Calculated properties

At the DFT (r2SCAN) level, AlGaV (space group No. 65) shows a ħω_p of 3.34 eV, a root-mean-square Fermi velocity of 4.56 ×10⁵ m/s, a bulk resistivity × electron mean free path of 21.7 ×10⁻¹⁶ Ω m², a minimum plasma frequency of 1.48 eV, a Drude plasma energy (maximum over directions) of 4.69 eV and a ρλ along the most favorable axis of 11.8 ×10⁻¹⁶ Ω m².
According to DFT (r2SCAN), Ca2Pd6P3 (space group P-62m) has a Pd–P nearest-neighbor distance of 2.37 angstrom and a Ca–Pd nearest-neighbor distance of 2.90 angstrom.
At the DFT (r2SCAN) level, the 99Ru Mössbauer spectrum of Sc3Ru2Ge3 (space group Cmcm) shows a Ru Mössbauer isomer shift with respect to ruthenium metal of -0.34 mm/s, an e²qQ for Ru of -0.39 mm/s, a zz component of the Ru electric-field-gradient tensor in its principal axis system of -5.04 ×10²¹ V/m² and an asymmetry parameter of the electric field gradient at Ru of 0.67.
At the DFT (r2SCAN) level, Al₅CuTi₆ (space group No. 65) shows a d ln μ/d ln V of the magnetic moment μ of 0.98 and a bulk modulus of elasticity of 117 GPa.
According to r²SCAN + SOC, Ac₂SiBr₂ (space group No. 164) has a spin-orbit-induced spin splitting in the valence band of 0.00 meV, a valence-band linear Rashba/Dresselhaus spin-splitting coefficient of 0.00 eV Å, a spin splitting of the conduction band of 0.00 meV and a spin-splitting coefficient α for conduction electrons of 0.00 eV Å.
At the DFT (r2SCAN) level, Ru₃Ho₂Ge₅ (space group No. 72) shows a V/N of 17 Å³/atom.
At the DFT (r2SCAN) level, GaIn₅Sc₆ (space group No. 65) shows a 4s-projected electron count per Ga site in the occupied bands of 1.2, a barycentre of the filled part of the Ga 4s band referenced to the Fermi energy of -6.36 eV, a 4p-projected electron count per Ga site in the occupied bands of 2.5 and a barycentre of the filled part of the Ga 4p band referenced to the Fermi energy of -2.44 eV.
At the DFT (r2SCAN) level, TmSc2Cu (space group Pnma) shows an average atomic basin volume of thulium from Bader analysis of 21.7 Å3, an average atomic basin volume of scandium from Bader analysis of 16.4 Å3 and an average atomic basin volume of copper from Bader analysis of 32.0 Å3.
According to DFT (r2SCAN), FePr₂BaS₅ (space group No. 140) has a DOS effective mass md* of the conduction band of 6.1 mₑ, a Nc at 300 K of 3.8e+20 cm⁻³, a separation between the lowest conduction band and the next one of the same spin of 0.01 eV, an effective mass (holes) of 3.7 mₑ, a mdh* of 4.9 mₑ and an effective density of states for holes at T = 300 K of 2.8e+20 cm⁻³.
According to DFT (r2SCAN), RuSbO4 (space group P21/c) has a Sb–O nearest-neighbor distance of 2.00 angstrom and a Ru–O nearest-neighbor distance of 2.01 angstrom.
According to r²SCAN+U shifted to the HSE06 gap, RbNiAsF6 (space group P3) has an index of refraction at 589 nm for light polarized perpendicular to the c-axis of 1.56 and a c-axis refractive index at 589 nm of 1.50.
According to DFT (r2SCAN), Pd₆MnNb (space group No. 123) has an imaginary part of the dielectric constant due to interband transitions at 3 eV of 23 and an imaginary part of the dielectric constant due to interband transitions at 5 eV of 6.6.
At the r²SCAN+rVV10 level, PuSmK₂Te₄ (space group No. 10) shows a DOS effective mass md* of the conduction band of 14 mₑ, a Nc at 300 K of 1.4e+21 cm⁻³, a separation between the lowest conduction band and the next one of the same spin of 0.00 eV, an effective mass (holes) of 0.81 mₑ, a mdh* of 0.98 mₑ and an effective density of states for holes at T = 300 K of 2.4e+19 cm⁻³.
At the DFT (r2SCAN) level, Na5Cu3(PO4)4 (space group P-1) shows a formation enthalpy of -2.0 eV per atom.
According to DFT (r2SCAN), CuAcIO₆ (space group No. 5) has a total magnetic moment per atom of 0.1 μB per atom.
At the r²SCAN+rVV10 shifted to the HSE06 gap level, Na4Y3USe8 (space group R-3m) shows an index of refraction at 589 nm for light polarized perpendicular to the c-axis of 2.22 and a c-axis refractive index at 589 nm of 2.28.